Computed values

When tetragonal potassium azide is calculated with DFT (r2SCAN), the formation energy per atom is -0.20 eV per atom. Experiment gives it a formation enthalpy of -0.33 kcal/mol, or -0.00358 eV/atom.
We ran DFT-PBEsol on LiCuSn in F-43m and found that its formation energy per atom is -0.13 eV per atom.
We ran r2SCAN+rVV10 on Mo3Ti2Si3 in P1, #1 and found that its formation energy per atom is -0.62 eV per atom.
We ran DFT (r2SCAN) on Rh2Te3 in P6322, #182 and found that its formation energy per atom is -0.34 eV per atom.
We ran DFT (r2SCAN) on ZnCu5BaP2 in P4/mmm, #123 and found that its formation energy per atom is -0.43 eV per atom.
We ran r2SCAN+rVV10 on cinnabar (HgS) in P3221 and found that its formation energy per atom is -0.24 eV per atom. Experimentally, it has a formation enthalpy of -58 kJ/mol (α).
We ran r2SCAN+rVV10 on NaBr2 in I4/mmm, #139 and found that its formation energy per atom is -1.09 eV per atom.
We ran r2SCAN+rVV10 on Tl7Hg2Ba in P4/mmm, #123 and found that its formation energy per atom is -0.16 eV per atom.